Simulation summary

Si0.5Ge0.5(100)-(2×1), with one H on each dimer atom, then modified (added O: 0.8 per nm²), recoil ejection of SiO from the surface, kick along the outward normal to the group SiO as a whole with ligands that it shared with its neighbours, which has 3 Si-Ge and 1 O-Si bonds to the surface and whose Si lies 2.83 Å below the highest atom, 1.22 nm² cell at 0 K, one trajectory after a recoil of 10.31 eV by r²SCAN molecular dynamics -> upward displacement of the SiO after 87.3 fs 3.51 Å, upward displacement of the SiO after 105.3 fs 4.02 Å, upward displacement of the SiO after 123.3 fs 4.51 Å, upward displacement of the SiO after 142.8 fs 5.02 Å, upward displacement of the SiO after 162.3 fs 5.53 Å